Simulation summary

r2SCAN predicts that RbBa$_2$BiO$_5$ in Immm, No. 71 has a valence-band separation E$_{v1}$ − E$_{v2}$ of 0.04 eV.

r²SCAN+rVV10 predicts that Rb$_7$O$_2$Cl$_3$ in I4/mmm, No. 139 has a valence-band separation E$_{v1}$ − E$_{v2}$ of 0.00 eV.

r²SCAN+rVV10 gives Y$_2$HgI$_6$ in P-31m, No. 162 a valence-band separation E$_{v1}$ − E$_{v2}$ of 1.13 eV.

r²SCAN+rVV10 predicts that YIn$_2$AlS$_6$ in C2/c, No. 15 has a valence-band separation E$_{v1}$ − E$_{v2}$ of 0.17 eV.

r²SCAN+rVV10 predicts that BaAgAuSnSe$_4$ in C2, No. 5 has a valence-band separation E$_{v1}$ − E$_{v2}$ of 1.53 eV.

r²SCAN+rVV10 predicts that Cs$_3$Dy$_3$HfS$_8$ in R-3m, No. 166 has a valence-band separation E$_{v1}$ − E$_{v2}$ of 0.00 eV.

r²SCAN+rVV10 gives vacancy-ordered double perovskite Cs$_2$HfI$_6$ a valence-band separation E$_{v1}$ − E$_{v2}$ of 0.00 eV.

r²SCAN+rVV10 predicts that SrAg2SnSe4 in I222 has a valence-band separation E$_{v1}$ − E$_{v2}$ of 1.84 eV.

r²SCAN+rVV10 gives As2Te2S in P-1 a valence-band separation E$_{v1}$ − E$_{v2}$ of 0.22 eV.

r²SCAN+rVV10 gives Zr$_3$Sn$_2$S$_8$ in C2/m, No. 12 a valence-band separation E$_{v1}$ − E$_{v2}$ of 0.84 eV.

r²SCAN+rVV10 gives BaAgSb in R3m a valence-band separation E$_{v1}$ − E$_{v2}$ of 0.00 eV.

r2SCAN gives Li$_3$Tm$_3$ZrSe$_8$ in R-3m, No. 166 a valence-band separation E$_{v1}$ − E$_{v2}$ of 0.00 eV.